Calculated properties

| compound | symmetry | theory | lowest optical-branch frequency at the BZ center (negative for an imaginary mode) [cm-1] |
|---|---|---|---|
| Ba$_{2}$Ti$_{3}$Se$_{8}$ | C2/m | DFT-PBEsol | -60.71 |
| HgPo | P3121 | DFT (r2SCAN) | 19.57 |
| Zr$_{4}$PtSi | P4/mcc | DFT-PBEsol | 90.97 |
| CoCuIn$_{3}$ | P3m1 | DFT-PBEsol | 104.4 |